When In2GaAs2Sb [C2/m, no. 12] is calculated with PBEsol, the density of states within about 0.4 eV of the Fermi energy is 0.482 states/eV per atom.